HSEsol gives ordered In0.5Ga0.5AlS3 (R3) (remark: doubtful: it includes the strain energy of another functional's geometry) an energy of mixing from GaAlS3 and InAlS3 in the R3c structure of 4.810 meV/atom.